We ran DFT (r2SCAN) on Sr3In4 (Immm, #71) and found that its mean atomic volume is 33.6 Å³ per atom.
We ran hybrid DFT (HSE06) on Nb2Ru2CN2 (Imm2) and found that its D(E) averaged from about 0.2 eV below to about 0.2 eV above E_F is 0.183 states/eV per atom.
We ran PET-MAD-S 1.6 (machine-learned potential) on In3Al2As4Sb (R3m, #160) and found that its elastic stiffness c44 is 25.57 GPa, its Poisson's ratio (Voigt–Reuss–Hill average) is 0.293, its empirical-model Hv is 4.195 GPa, its longitudinal sound velocity v_l (polycrystalline) is 4.366 km s⁻¹, its transverse wave speed c_T in a polycrystalline solid is 2.361 km s⁻¹ and its Debye temperature derived from elastic moduli is 260.5 K.
When Cu2HgSnS4 (I-42m, #121) is calculated with MACE-MPA-0 (machine-learned potential), the lowest Γ-point phonon frequency excluding acoustic modes (imaginary reported as negative) is 45.84 cm⁻¹.
We ran GFN1-xTB (tight binding) on GeSi5C5Sn (P3m1, #156) (at 5 GPa) and found that its lowest Γ-point phonon frequency excluding acoustic modes (imaginary reported as negative) is 66.26 cm⁻¹.
When zirconium ditelluride (P63mc, #186) (on the lattice of TiTe2) is calculated with rVV10, the mean nearest-neighbour distance is 2.891 Å and the average of the 6 shortest interatomic distances from the Zr site is 2.893 Å.
When Y2In2Se3S3 (Cm) is calculated with HSE06+D3(BJ), the largest normal-mode wavenumber at the simulation cell's Brillouin-zone center is 369.4 cm⁻¹ and the formation energy referenced to the P3m1 phases of YInSe3 and YInS3 is 3.936 meV/atom.
We ran DFT (PBEsol) on TiNbGeC (P63mc, #186) and found that its lowest Γ-point phonon frequency excluding acoustic modes (imaginary reported as negative) is 93.82 cm⁻¹, its 300 K lattice-scattering resistivity in the basal plane is 18.22 micro-ohm cm, its phonon-limited resistivity along the c axis at room temperature is 37.05 micro-ohm cm, its dimensionless electron–phonon coupling λ_el-ph is 0.466 and its electronic MFP λ_e (T = 300 K) is 5.600 nm.
We ran DFT (LDA) on ordered AlAs0.6Sb0.4 (Imm2, #44) (+3% biaxial strain in the (001) plane, other dimensions held) and found that its calculated energy band gap is 0.64 eV.
When PtAlO2 (R-3m, #166) is calculated with SevenNet-0 (machine-learned potential) (remark: without LO-TO splitting), the ω_max(Γ) is 706 cm⁻¹.
We ran DFT (r2SCAN) on CdCu (P4/mmm, #123) and found that its lowest Γ-point phonon frequency excluding acoustic modes (imaginary reported as negative) is 159.5 cm⁻¹.
We ran DFT (PBEsol) on ordered Ga0.5Al0.5P (C2/m, #12) (at 0.5 GPa) and found that its mean atomic volume is 20.4 Å³ per atom.
When Y3Co2Ga (P4/mmm, #123) (-0.75% biaxial strain in the (001) plane) is calculated with DFT (r2SCAN), the out-of-plane strain normal to (001) is 0.509 %.
When diphosphorus trisulfide (P21/c, #14) (on the lattice of As2S3) is calculated with rVV10 (remark: without LO-TO splitting), the ω_max(Γ) is 462 cm⁻¹.
We ran HISS on RuPtO4 (Cmmm) (-2.4% biaxial strain in the (001) plane) (remark: doubtful: the run may have ended in a false, metastable or unconverged electronic or spin state) and found that its calculated energy band gap is 0.49 eV.
We ran DFT (r2SCAN) on Y2NiCuC (P4/mmm) and found that its 300 K lattice-scattering resistivity in the basal plane is 33.43 micro-ohm cm, its phonon-limited resistivity along the c axis at room temperature is 14.55 micro-ohm cm, its dimensionless electron–phonon coupling λ_el-ph is 0.402 and its electronic MFP λ_e (T = 300 K) is 5.426 nm.
We ran DFT (r2SCAN) on Al4PAsSb2 (R3m, #160) (+2.4% shear strain between [1-100] and [11-20]) and found that its calculated min. direct gap is 0.818 eV.
When ScRhNiHg (F-43m) is calculated with DFT (PBEsol), the calculated energy band gap is 0.00 eV.
We ran DFT (r2SCAN) on KInMo2O8 (P-3m1) and found that its ε_s is 6.5.
We ran TM on ordered Cd0.25Zn0.75O (P-4m2, #115) and found that its mean atomic volume is 13.0 Å³ per atom.
We ran r²SCAN+D3(BJ)-ATM on ScAt3 (Cmcm) (remark: doubtful: it includes the strain energy of another functional's geometry) and found that its ΔE_f is -1.39 eV atom⁻¹.
We ran Stillinger-Weber (force field) on CdHgZn2S4 (Cm, #8) (at 2 GPa) and found that its mean atomic volume is 21.7 Å³ per atom.
When MoCu3 (P63/mmc, #194) (on the lattice of MoIr3) is calculated with DFT (r2SCAN), the 300 K lattice-scattering resistivity in the basal plane is 90.65 micro-ohm cm, the phonon-limited resistivity along the c axis at room temperature is 81.51 micro-ohm cm, the dimensionless electron–phonon coupling λ_el-ph is 0.505 and the electronic MFP λ_e (T = 300 K) is 2.106 nm.
When TaRu3Ge2 (P4/mmm) (+0.8% uniaxial strain along [001]) is calculated with DFT (PBEsol) (remark: doubtful), the total energy per atom referenced to zero strain is 0.641 meV/atom.
We ran DFT (r2SCAN) on Pb2Sn2Se2STe (Pmmm, #47) and found that its average nearest-neighbor distance around S (CN = 6) is 2.991 Å.
We ran hybrid DFT (HSE06) on geikielite (magnesium titanate) (-3.6% uniaxial strain along [1-100]) and found that its calculated min. direct gap is 5.319 eV, its total energy per atom referenced to zero strain is 11.88 meV/atom and its uniaxial tensile stress (negative in compression) is -10.42 GPa. Experiment gives unstrained MgTiO3 (R-3) a band gap of 3.7 eV (298 K).
We ran r²SCAN-L on Ru2Al3 (I4/mmm, #139) (+1% uniaxial strain along [100]) and found that its D(E) averaged from about 0.2 eV below to about 0.2 eV above E_F is 0.265 states/eV per atom, its total energy per atom referenced to zero strain is 1.101 meV/atom and its uniaxial tensile stress (negative in compression) is 2.450 GPa.
When NbRhCo4 (F-43m, #216) is calculated with DFT (r2SCAN), the a is 6.673 Å, the theoretical density is 9.646 g cm⁻³ and the mean nearest-neighbour distance is 2.493 Å.
We ran r²SCAN+D3(BJ) on ordered Zr0.5Ti0.5As (P63mc, #186) and found that its ΔE_f is -1.23 eV atom⁻¹.
We ran DFT (r2SCAN) on BeZnS2 (P-4m2) (+3% uniaxial strain along [001], other dimensions held) and found that its calculated min. direct gap is 3.755 eV.
We ran DD-RSH-CAM on InGa3Al4P8 (R3m, #160) and found that its calculated energy band gap is 1.92 eV.
We ran DFT (r2SCAN) on ReSi (P213) (remark: without LO-TO splitting) and found that its ω_max(Γ) is 447 cm⁻¹.